4H-SiC, point defect Sb$_\text{C}$, 4H polytype, C(h) site, q = +1, no phonon-carrier scattering, defect concentration 1×10²⁰ cm⁻³, directionally averaged by PBEsol (partly with r2SCAN force constants) + T-matrix and Boltzmann transport (remark: the same calculation in r2SCAN missed its lab check on dopants that give free carriers; the defect's scattering is probably a little low; from a small supercell, whose images affect the defect strongly) => thermal conductivity (lattice part, 200 K) 199 W/mK, thermal conductivity (lattice part, 400 K) 108 W/mK, thermal conductivity (lattice part, 600 K) 77.5 W/mK